Simulation summary

| crystal | theory | remark | energy of formation of a Cu vacancy [eV] | copper self-interstitial formation energy [eV] |
|---|---|---|---|---|
| self-diffusion along the Σ9 (114)[1-10] symmetric tilt GB in fcc Cu | r2SCAN | this method missed its lab check | 0.88 | 1.74 |